First-principles data

- non-crystalline SiO₂ with an areal fluorine density of 4.1 atoms nm⁻², reaction MoOCl4 → MoOCl4* (with its Mo=O added across a bond of the surface's Si, which opens), lateral cell area 1.45 nm², under 10 Pa of gas: transition-state theory on HSE06-D3(BJ)//r²SCAN+rVV10 (remark: r2SCAN+rVV10 missed its lab check on sticking probabilities; a higher saddle may lie on the way; one patch of a glass that a learned potential made; the product can fall back, so it assumes a further step that takes 1 s; the slab has a lower form; with estimated vibrations) log10 of the net turnover frequency in s⁻¹ at 150 °C, neglecting competing reactions -15.1, log10 of the net turnover frequency in s⁻¹ at 250 °C, neglecting competing reactions -14.9, log10 of the net turnover frequency in s⁻¹ at 350 °C, neglecting competing reactions -14.7, log10 of the net turnover frequency in s⁻¹ at 450 °C, neglecting competing reactions -14.6
- bare W(110), reaction C4H11OSi* → CH3* + C3H8OSi* at a full inhibitor layer of methoxytrimethylsilane (bound by SiMe3(OMe) → SiC4H11O* + ½ H2; 2.7 per nm²), 1.48 nm² cell: RPBE//r²SCAN+rVV10 (remark: r2SCAN+rVV10 missed its lab check on layers' densities and losses; other bonds change too; some of the layer's molecules broke further as it was packed; the products may lie far above their lowest places) reaction energy excluding product desorption -1.00 eV
- ruthenium (0001) with 100% of its fcc hollows filled by adsorbed H, reaction Hf(NMe2)4 → Hf(NMe2)3* + NMe2* (Hf(NMe2)4 = tetrakis(dimethylamido)hafnium), A = 1.01 nm² per cell: rev-vdW-DF2//r²SCAN+rVV10 (remark: not checked against measurements) reaction energy from the separated reactants to the adsorbed products -0.41 eV
- bare a-HfO₂, tricarbonyl(trimethylenemethane)ruthenium adsorbed on a full inhibitor layer of butanethiol (bound by BuSH → C4H9S* + H*; 0.8 per nm²), A = 1.19 nm² per cell: transition-state theory on optB88-vdW//r²SCAN+rVV10 (remark: not checked against measurements; one patch of a glass that a learned potential made; with estimated vibrations) Arrhenius E_des for intact molecular desorption at 250 °C 1.18 eV, 150 °C rate constant for desorption as the intact molecule, as log10(k/s⁻¹) 3.0, 250 °C rate constant for desorption as the intact molecule, as log10(k/s⁻¹) 5.7, 350 °C rate constant for desorption as the intact molecule, as log10(k/s⁻¹) 7.5
- cobalt (0001) with 100% of its fcc hollows filled by adsorbed H, reaction Ru(EtCp)2 → C14H17Ru* + H* (by C-H scission; Ru(EtCp)2 = bis(ethylcyclopentadienyl)ruthenium), A = 0.84 nm² per cell: r²SCAN+rVV10 (remark: crowded by its periodic images) transition-state Bader charge of the reacting Co atom 0.36 e, transition-state Bader charge of the reacting C atom -0.24 e, transition-state Bader charge of the reacting H atom -0.02 e
- disordered RuO₂/Ru(0001) with 3.8 OH nm⁻², a stand-in for ruthenium's native oxide, reaction Ru(chd)(CO)3 → Ru(CO)3* + chd* (Ru(chd)(CO)3 = tricarbonyl(1,3-cyclohexadiene)ruthenium), A = 1.57 nm² per cell: optB88-vdW//r²SCAN+rVV10 (remark: r2SCAN+rVV10 missed its lab check on barriers; a lower, reacted state exists; its electronic state is in doubt; one patch of a glass that a learned potential made; the saddle may be that of another motion) activation barrier from the adsorbed state 1.50 eV
- TiN(100) (clean surface), reaction [C4H9S]* + RuCpEt(CO)2 → [C4H9S]Ru(C5H5)Et(CO)* + CO (RuCpEt(CO)2 = dicarbonyl(cyclopentadienyl)(ethyl)ruthenium) at a full inhibitor layer of butanethiol (bound by BuSH → C4H9S* + ½ H2; 5.6 per nm²), lateral cell area 1.78 nm², under 10 Pa of gas: transition-state theory on optB88-vdW//r²SCAN+rVV10 (remark: not checked against measurements; from a constrained structure, not a true saddle; the reference layer relaxed to a lower form; with estimated vibrations) log10 of the reactive sticking coefficient at 250 °C -53.7
- clean Cu(111) surface, reaction RuO4 → RuO3* + O* at a full inhibitor layer of 1-octanethiol (bound by OctSH → C8H17S* + ½ H2; 6.1 per nm²), less one molecule per cell,, A = 1.48 nm² per cell: r²SCAN+rVV10 (remark: an unconfirmed saddle; its electronic state is in doubt) transition-state Bader charge of the reacting Cu atom 0.40 e, transition-state Bader charge of the reacting Ru atom 1.67 e, transition-state Bader charge of the reacting O atom -1.07 e
- amorphous Al₂O₃ with 7.2 OH/nm², MoOF4 adsorbed on a full inhibitor layer of bis(dimethylamino)dimethylsilane (bound by SiMe2(NMe2)2 + H* → SiC4H12N* + C2H7N; 1.8 per nm²), less one molecule per cell,, A = 1.11 nm² per cell: optB88-vdW//r²SCAN+rVV10 (remark: not checked against measurements; includes a rearrangement of the surface; one patch of a glass that a learned potential made; the slab has a lower form) molecular ΔE_ads (negative for binding) -1.48 eV
- amorphous MoO₃ with 4.1 OH/nm² (model of the native oxide on Mo), reaction Hf(MeCp)2Me2 → Hf(MeCp)2Me* + Me* (Hf(MeCp)2Me2 = dimethylbis(methylcyclopentadienyl)hafnium), A = 1.46 nm² per cell: HSE06-D3(BJ)//r²SCAN+rVV10 (remark: not checked against measurements; one patch of a glass that a learned potential made) reaction energy from the separated reactants to the adsorbed products -1.96 eV
- a-Si₃N₄ with 4.3 NH₂/nm² and 4.3 NH/nm², reaction Ru(tmm)(CO)3 → Ru(tmm)(CO)2* + CO (Ru(tmm)(CO)3 = tricarbonyl(trimethylenemethane)ruthenium) at a full inhibitor layer of octylphosphonic acid (bound by OctPO3H2 + NH2* → PC8H18O3* + NH3; 4.3 per nm²), less one molecule per cell,, A = 1.16 nm² per cell: rev-vdW-DF2//r²SCAN+rVV10 (remark: not checked against measurements; a lower path may exist; a structure isn't fully relaxed; energies may be too low, as the slab itself rearranged; from a constrained structure, not a true saddle; its edge-sharing tetrahedra may be unusually reactive; one patch of a glass that a learned potential made; the reference layer relaxed to a lower form; the slab has a lower form) transition-state level, with the zero of energy at the separated reactants 6.30 eV, activation barrier from the adsorbed state 6.93 eV, inhibitor-induced shift in transition-state energy (inhibited minus uninhibited surface, each at its best site) 5.31 eV
- Mo(110) surface covered by half a monolayer of oxygen on triply coordinated sites in a (2×1) pattern, MoCl5 adsorbed on a full inhibitor layer of aniline (bound by aniline → C6H6N* + ½ H2; 3.9 per nm²), less one molecule per cell,, A = 1.82 nm² per cell: r²SCAN+rVV10 (remark: the adsorbed precursor is ionized, so this holds only at about one per cell) shortest distance from the molecule's Cl to an inhibitor's H 2.59 Å, elevation of the precursor's Mo above the highest non-hydrogen atom of the undisturbed layer 1.0 Å, Bader net charge of the adsorbate -0.69 e